Relaxed structures from a DFT study of the Al vacancy at the perfect basal screw dislocation in AlN (P63mc)

They can include metastable forms and reference structures, such as a clean host or a free molecule. Learned potentials proposed many of the starting structures, and made any amorphous part.

The defect in the dipole's cell (Al287N288, net moment 1 μB), relaxed in r2SCAN:
575
Lattice="16.2484 -14.9327 1.5532 16.1962 14.9327 -1.5536 0 0 12.4276" pbc="T T T"
N 22.719 7.192 -0.703
Al 10.14 7.734 -0.567
N 20.903 4.735 -0.452
Al 20.927 7.781 -0.519
N 20.936 9.677 -0.47
Al 11.94 5.262 -0.382
N 11.936 7.152 -0.419
N 17.324 7.189 -0.387
Al 15.53 7.766 -0.36
Al 11.955 10.217 -0.407
Al 17.331 10.259 -0.351
N 15.526 4.687 -0.3
Al 17.312 5.299 -0.334
N 15.541 9.659 -0.339
N 17.333 12.154 -0.267
N 11.921 2.18 -0.176
N 17.294 2.203 -0.191
Al 15.508 2.792 -0.169
Al 15.544 12.741 -0.22
Al 17.292 0.307 0.041
Al 30.905 0.303 -0.028
N 15.529 -0.303 0.091
Al 11.954 0.279 0.142
Al 15.557 -2.201 0.247
N 3.769 2.207 0.203
Al 29.056 2.797 0.248
N 11.965 -2.804 0.346
Al 20.991 -2.155 0.345
N 10.197 -0.313 0.341
Al 25.218 0.208 0.291
Al 10.178 -2.198 0.493
N 25.348 2.145 0.462
Al 7.434 2.787 0.532
N 10.162 -5.272 0.616
N 7.432 4.681 0.599
Al 25.42 5.268 0.603
Al 22.771 -4.659 0.663
N 22.768 -2.752 0.664
Al 23.581 2.765 0.768
N 23.622 4.67 0.844
Al 23.637 7.777 0.829
Al 6.535 -4.67 0.91
N 26.411 -5.311 0.987
N 6.522 -2.77 0.954
Al 9.219 5.256 0.966
N 9.213 7.152 0.966
Al 20.002 5.316 1.106
N 20.015 7.203 1.052
Al 12.841 7.746 1.141
Al 20.026 10.261 1.104
Al 4.732 -2.195 1.176
Al 26.462 -2.216 1.174
N 9.172 2.179 1.234
N 19.974 2.233 1.229
N 12.843 4.672 1.194
N 18.213 4.71 1.221
Al 14.631 5.274 1.242
N 14.635 7.167 1.194
Al 18.222 7.782 1.158
N 12.855 9.634 1.152
N 18.231 9.674 1.192
Al 14.64 10.246 1.217
N 28.232 -2.827 1.268
Al 6.477 0.326 1.315
Al 18.188 2.816 1.33
N 14.649 12.14 1.316
Al 18.228 12.745 1.295
N 4.716 -0.297 1.39
N 14.617 2.189 1.406
Al 12.83 2.781 1.363
N 26.535 -0.35 1.493
N 31.8 -0.293 1.505
Al 1.131 0.309 1.499
Al 19.996 0.346 1.487
Al 28.238 0.297 1.52
N 18.239 -0.285 1.596
Al 14.638 0.29 1.629
N 14.654 -12.729 1.72
Al 18.236 -12.127 1.725
N 12.866 -0.31 1.714
N 14.662 -2.793 1.821
Al 18.266 -2.188 1.803
N 28.137 2.203 1.788
Al 4.675 2.812 1.8
N 12.863 -10.242 1.948
N 18.251 -10.228 1.861
Al 14.655 -9.65 1.878
Al 20.044 -9.632 1.946
N 14.655 -7.755 1.927
Al 18.256 -7.154 1.94
N 18.268 -5.256 1.918
Al 14.66 -4.689 1.912
N 20.065 -2.754 1.909
Al 12.868 -2.205 1.871
Al 9.219 0.266 1.889
N 20.05 -7.738 2.032
Al 12.856 -7.177 1.995
N 12.866 -5.282 1.996
Al 20.064 -4.659 1.991
N 24.018 -0.369 2.039
N 6.43 2.178 1.956
Al 26.328 2.775 1.973
N 9.239 -2.776 2.092
N 26.345 4.673 2.122
Al 6.499 5.272 2.141
N 9.231 -7.761 2.167
N 23.69 -5.269 2.24
Al 9.249 -4.675 2.182
Al 23.76 -2.216 2.249
Al 23.671 -7.173 2.26
N 7.454 -5.256 2.438
N 22.641 2.258 2.435
Al 22.72 5.281 2.422
N 22.725 7.182 2.398
Al 25.499 -4.722 2.522
Al 7.455 -2.187 2.496
Al 10.14 7.724 2.534
Al 22.57 0.441 2.637
N 10.15 4.672 2.565
Al 20.932 7.78 2.588
N 20.939 9.676 2.636
N 3.821 -2.776 2.731
N 25.516 -2.846 2.659
N 7.503 -0.294 2.715
Al 20.865 2.858 2.739
N 20.912 4.735 2.657
Al 11.941 5.261 2.724
N 11.937 7.151 2.687
N 17.324 7.187 2.719
Al 15.53 7.766 2.746
Al 11.948 10.214 2.697
Al 10.145 2.785 2.776
N 15.53 4.685 2.806
Al 17.316 5.295 2.774
N 15.538 9.66 2.768
Al 17.328 10.262 2.756
N 17.324 12.157 2.841
Al 29.11 -2.203 2.852
N 11.922 2.182 2.932
N 17.308 2.203 2.916
Al 15.517 2.79 2.938
Al 15.533 12.742 2.888
N 2.023 -0.289 3.029
Al 25.519 0.235 3.031
Al 3.804 0.316 2.998
N 20.952 -0.263 3.118
N 29.131 -0.305 3.062
Al 17.336 0.306 3.135
Al 30.893 0.303 3.078
N 15.559 -0.299 3.192
N 17.343 -12.725 3.259
Al 15.554 -12.132 3.285
Al 11.957 0.281 3.253
N 3.768 2.207 3.313
Al 29.051 2.794 3.347
N 15.56 -10.236 3.418
Al 17.352 -9.639 3.424
N 17.366 -2.775 3.373
Al 15.567 -2.198 3.353
N 20.949 -10.222 3.501
Al 11.946 -9.661 3.521
N 17.356 -7.742 3.488
Al 15.558 -7.164 3.48
N 15.568 -5.268 3.468
Al 17.363 -4.673 3.461
N 11.967 -2.802 3.455
Al 21 -2.184 3.459
N 10.2 -0.311 3.45
N 25.398 2.148 3.527
N 11.945 -7.762 3.557
Al 20.961 -7.152 3.601
N 20.975 -5.249 3.57
Al 11.962 -4.695 3.556
Al 10.179 -2.196 3.601
Al 7.433 2.789 3.639
Al 10.151 -7.167 3.701
N 10.163 -5.269 3.72
N 7.431 4.684 3.706
Al 25.438 5.283 3.705
N 22.75 -7.762 3.786
Al 22.773 -4.668 3.77
N 22.778 -2.761 3.776
Al 23.643 2.805 3.93
Al 23.641 7.778 3.932
Al 6.535 -4.663 4.018
N 23.645 4.694 3.952
N 26.408 -5.324 4.085
N 6.521 -2.765 4.061
Al 9.219 5.257 4.074
N 9.212 7.156 4.074
Al 20.005 5.322 4.217
N 20.016 7.207 4.156
Al 12.842 7.742 4.246
Al 20.026 10.261 4.21
Al 4.732 -2.193 4.284
Al 26.427 -2.245 4.257
N 9.171 2.181 4.339
N 19.985 2.227 4.346
N 12.845 4.673 4.301
N 18.219 4.708 4.328
Al 14.635 5.272 4.349
N 14.636 7.166 4.3
Al 18.222 7.783 4.264
N 12.852 9.633 4.255
N 18.229 9.675 4.297
Al 14.637 10.246 4.323
N 28.212 -2.827 4.372
Al 6.477 0.327 4.423
Al 18.197 2.813 4.443
N 14.632 12.146 4.423
Al 18.226 12.745 4.401
N 26.476 -0.359 4.52
N 4.718 -0.297 4.498
N 14.625 2.188 4.512
Al 12.835 2.78 4.469
N 31.765 -0.292 4.626
Al 1.111 0.307 4.613
Al 20.003 0.342 4.647
Al 28.203 0.286 4.619
N 18.253 -0.287 4.707
Al 14.661 0.29 4.734
N 14.65 -12.729 4.823
Al 18.235 -12.127 4.837
N 12.882 -0.307 4.82
N 14.671 -2.789 4.928
Al 18.275 -2.187 4.915
N 28.138 2.187 4.888
Al 4.675 2.812 4.907
N 18.251 -10.228 4.972
Al 14.655 -9.652 4.985
N 14.656 -7.756 5.034
N 18.271 -5.25 5.028
Al 14.665 -4.686 5.021
N 20.079 -2.753 5.027
Al 12.874 -2.203 4.978
Al 9.218 0.267 4.995
N 12.86 -10.244 5.052
Al 20.044 -9.63 5.055
N 20.052 -7.733 5.141
Al 12.858 -7.176 5.102
Al 18.257 -7.15 5.05
N 12.87 -5.28 5.103
Al 20.069 -4.658 5.106
N 6.43 2.179 5.063
Al 26.351 2.788 5.065
N 9.239 -2.775 5.198
N 26.356 4.679 5.221
N 9.239 -7.752 5.272
Al 9.25 -4.675 5.288
Al 6.498 5.27 5.251
Al 23.664 -7.182 5.369
N 23.674 -5.28 5.354
Al 23.723 -2.219 5.382
N 23.857 -0.393 5.364
N 7.455 -5.255 5.542
N 22.645 2.298 5.539
Al 22.727 5.301 5.527
N 22.724 7.197 5.499
Al 25.482 -4.761 5.615
Al 7.455 -2.187 5.604
Al 10.141 7.725 5.644
N 25.483 -2.891 5.731
N 10.15 4.673 5.671
Al 20.93 7.782 5.696
N 20.937 9.677 5.742
N 3.819 -2.776 5.836
N 7.503 -0.293 5.823
N 20.915 4.752 5.764
Al 11.941 5.262 5.83
N 11.937 7.154 5.793
N 17.325 7.186 5.825
Al 11.958 10.196 5.809
Al 10.144 2.786 5.881
Al 20.87 2.879 5.859
N 15.533 4.684 5.913
Al 17.32 5.292 5.882
Al 15.531 7.765 5.852
N 15.536 9.66 5.872
Al 17.327 10.26 5.862
N 17.323 12.155 5.945
Al 29.088 -2.212 5.957
Al 25.428 0.269 5.978
Al 22.52 0.524 5.984
N 11.921 2.181 6.034
N 17.318 2.202 6.027
Al 15.526 2.787 6.047
Al 15.531 12.738 5.993
N 2.02 -0.29 6.132
Al 3.802 0.315 6.103
N 29.024 -0.313 6.204
Al 30.836 0.291 6.202
N 15.581 -0.294 6.304
N 20.917 -0.265 6.278
Al 17.373 0.307 6.263
N 17.332 -12.727 6.368
Al 15.539 -12.142 6.398
Al 11.956 0.281 6.354
N 3.766 2.206 6.419
N 15.552 -10.243 6.529
Al 17.346 -9.641 6.532
N 17.376 -2.767 6.486
Al 15.575 -2.193 6.463
Al 29.022 2.765 6.469
N 20.949 -10.223 6.608
Al 11.953 -9.663 6.63
N 17.354 -7.744 6.596
Al 15.557 -7.166 6.588
N 15.572 -5.268 6.576
Al 17.367 -4.667 6.572
N 11.966 -2.802 6.559
Al 21.001 -2.169 6.591
N 10.199 -0.312 6.554
N 25.405 2.138 6.6
N 11.95 -7.764 6.664
Al 20.961 -7.148 6.713
N 20.979 -5.241 6.687
Al 11.963 -4.693 6.662
Al 10.179 -2.197 6.706
Al 7.434 2.788 6.746
Al 10.156 -7.164 6.809
N 10.165 -5.267 6.826
N 7.433 4.683 6.814
Al 25.45 5.284 6.814
N 22.749 -7.764 6.898
Al 22.778 -4.671 6.896
N 22.792 -2.751 6.933
Al 23.644 2.847 7.046
N 23.666 4.74 7.038
Al 23.643 7.766 7.043
Al 6.536 -4.668 7.126
N 26.407 -5.314 7.196
N 6.522 -2.769 7.168
Al 9.221 5.257 7.182
N 9.218 7.156 7.185
Al 26.402 -2.412 7.318
Al 20.007 5.317 7.333
N 20.016 7.206 7.264
Al 20.026 10.259 7.317
Al 4.732 -2.196 7.389
N 9.172 2.18 7.445
N 12.843 4.673 7.406
N 18.22 4.704 7.436
N 14.636 7.166 7.405
Al 12.842 7.74 7.358
Al 18.223 7.781 7.37
N 12.853 9.63 7.367
N 18.229 9.674 7.403
Al 14.639 10.242 7.433
N 28.207 -2.836 7.478
Al 6.476 0.326 7.529
N 19.997 2.22 7.455
Al 14.633 5.272 7.453
N 14.64 12.137 7.529
Al 18.227 12.744 7.505
N 26.192 -0.516 7.561
N 4.717 -0.298 7.603
N 14.616 2.189 7.613
Al 12.83 2.78 7.572
Al 18.215 2.804 7.557
N 31.765 -0.297 7.715
Al 1.108 0.305 7.711
Al 14.646 0.29 7.829
Al 28.089 0.256 7.8
N 14.624 -12.742 7.937
Al 18.232 -12.129 7.943
N 12.871 -0.308 7.92
N 18.299 -0.27 7.852
Al 20.12 0.344 7.883
N 14.665 -2.793 8.028
Al 18.284 -2.17 8.033
N 28.084 2.146 8.017
Al 4.675 2.811 8.013
N 18.25 -10.23 8.078
Al 14.644 -9.662 8.095
N 14.65 -7.763 8.14
N 18.278 -5.251 8.134
Al 14.661 -4.688 8.125
Al 12.871 -2.204 8.082
Al 9.218 0.265 8.1
N 12.847 -10.268 8.168
Al 20.043 -9.632 8.162
N 20.052 -7.736 8.248
Al 12.855 -7.178 8.211
Al 18.259 -7.15 8.156
N 12.867 -5.283 8.21
Al 20.073 -4.641 8.223
N 20.085 -2.732 8.15
N 6.43 2.178 8.169
Al 26.291 2.72 8.207
N 9.238 -2.777 8.304
N 24.962 -0.506 8.33
N 26.337 4.64 8.34
N 9.249 -7.749 8.378
Al 9.249 -4.678 8.396
Al 6.5 5.269 8.359
Al 23.669 -7.185 8.479
N 23.693 -5.284 8.464
Al 23.837 -2.252 8.475
N 7.456 -5.261 8.65
N 22.711 2.36 8.564
Al 22.722 5.268 8.632
N 22.723 7.183 8.608
Al 7.455 -2.189 8.71
Al 25.505 -4.785 8.768
N 10.15 4.671 8.779
Al 10.145 7.718 8.766
Al 20.933 7.775 8.803
N 20.938 9.674 8.85
N 25.557 -2.922 8.899
N 3.82 -2.778 8.942
N 7.502 -0.295 8.928
Al 20.954 2.823 8.933
N 20.91 4.735 8.874
Al 11.942 5.258 8.939
N 11.941 7.147 8.903
N 17.324 7.186 8.93
Al 11.953 10.208 8.924
Al 10.144 2.784 8.989
N 15.525 4.687 9.018
Al 17.314 5.294 8.982
Al 15.531 7.764 8.96
N 15.539 9.657 8.98
Al 17.329 10.259 8.969
Al 29.096 -2.223 9.075
N 11.921 2.181 9.141
N 17.291 2.205 9.126
Al 15.508 2.792 9.147
N 17.329 12.154 9.051
Al 15.539 12.739 9.098
N 2.022 -0.29 9.231
Al 3.803 0.314 9.206
N 29.072 -0.325 9.272
Al 17.308 0.309 9.337
Al 30.855 0.291 9.287
N 15.539 -0.302 9.397
N 17.328 -12.729 9.472
Al 15.535 -12.144 9.501
Al 11.954 0.28 9.459
N 3.767 2.205 9.524
N 15.551 -10.246 9.632
Al 17.345 -9.643 9.636
N 17.359 -2.785 9.58
Al 15.563 -2.2 9.564
N 21.023 -0.23 9.558
Al 29.022 2.778 9.573
N 20.95 -10.224 9.714
Al 11.933 -9.675 9.739
N 17.352 -7.746 9.699
Al 15.553 -7.17 9.692
N 15.565 -5.274 9.68
Al 17.36 -4.678 9.672
N 11.965 -2.802 9.665
Al 21.023 -2.121 9.706
N 10.197 -0.313 9.66
N 11.943 -7.772 9.771
Al 20.965 -7.151 9.818
N 20.988 -5.248 9.789
Al 11.961 -4.694 9.768
Al 10.177 -2.198 9.813
N 25.364 2.207 9.827
Al 10.154 -7.164 9.92
N 10.164 -5.267 9.936
Al 7.434 2.786 9.854
N 7.432 4.679 9.921
Al 25.439 5.268 9.931
N 22.753 -7.765 10.007
Al 22.783 -4.657 9.988
N 22.815 -2.736 9.979
Al 25.144 0.354 10.007
Al 23.592 2.854 10.08
Al 23.64 7.759 10.147
Al 6.536 -4.672 10.232
N 23.643 4.741 10.183
N 26.416 -5.335 10.331
N 6.522 -2.771 10.275
Al 9.219 5.253 10.291
N 9.213 7.147 10.295
Al 20.001 5.311 10.422
N 20.015 7.203 10.372
Al 20.026 10.259 10.423
Al 4.732 -2.196 10.496
Al 26.461 -2.209 10.516
N 19.94 2.224 10.545
N 12.842 4.671 10.516
N 18.206 4.717 10.542
N 14.637 7.166 10.515
Al 12.843 7.743 10.465
Al 18.222 7.779 10.477
N 12.86 9.629 10.476
N 18.23 9.672 10.51
Al 14.643 10.243 10.54
N 28.229 -2.842 10.601
Al 6.476 0.325 10.635
N 9.172 2.178 10.553
Al 18.175 2.828 10.647
Al 14.631 5.274 10.562
N 14.657 12.137 10.637
Al 18.229 12.744 10.613
N 4.717 -0.299 10.708
N 14.615 2.188 10.723
Al 12.828 2.78 10.682
N 31.782 -0.294 10.811
Al 1.12 0.307 10.812
N 26.533 -0.375 10.883
N 18.144 -0.31 10.932
Al 14.639 0.288 10.939
Al 19.847 0.334 10.861
Al 28.204 0.292 10.891
N 14.624 -12.74 11.037
Al 18.233 -12.128 11.045
N 12.866 -0.31 11.029
N 14.662 -2.794 11.136
Al 18.257 -2.208 11.128
N 28.134 2.198 11.13
Al 4.676 2.812 11.119
N 18.25 -10.229 11.182
Al 14.644 -9.658 11.197
N 14.65 -7.761 11.246
N 18.267 -5.259 11.238
Al 14.659 -4.69 11.231
N 20.064 -2.772 11.236
Al 12.868 -2.205 11.19
Al 9.218 0.265 11.207
N 12.849 -10.257 11.265
Al 20.043 -9.632 11.266
Al 12.852 -7.18 11.316
Al 18.255 -7.155 11.261
N 12.865 -5.284 11.316
Al 20.066 -4.662 11.318
N 23.942 -0.327 11.332
Al 22.299 0.418 11.263
N 6.43 2.176 11.276
N 20.05 -7.737 11.352
N 9.238 -2.778 11.412
Al 26.329 2.759 11.35
N 9.245 -7.76 11.486
Al 9.248 -4.679 11.504
N 26.349 4.665 11.463
Al 6.5 5.272 11.463
Al 23.673 -7.172 11.585
N 23.692 -5.267 11.564
Al 23.754 -2.197 11.582
N 22.609 2.249 11.661
Al 22.711 5.294 11.747
N 7.455 -5.265 11.758
Al 7.455 -2.189 11.817
Al 25.497 -4.713 11.857
N 10.151 4.667 11.886
N 3.822 -2.778 12.049
N 25.504 -2.828 12.004
N 7.501 -0.296 12.035
Al 20.856 2.85 12.035
Al 10.144 2.783 12.097
Al 29.119 -2.203 12.176
N 2.026 -0.289 12.339
Al 3.806 0.315 12.314
N 29.153 -0.309 12.386
N 20.924 -0.246 12.408
N 17.334 -12.727 12.576
Al 15.542 -12.137 12.601
N 15.553 -10.24 12.735
Al 17.347 -9.642 12.742
N 17.354 -2.784 12.695
N 20.951 -10.223 12.82
Al 11.944 -9.668 12.848
N 17.352 -7.745 12.807
Al 15.554 -7.168 12.798
N 15.563 -5.272 12.787
Al 17.358 -4.679 12.781
N 11.945 -7.767 12.879
Al 20.963 -7.155 12.923
N 20.978 -5.256 12.893
Al 11.96 -4.696 12.875
Al 10.151 -7.171 13.026
N 22.752 -7.762 13.109
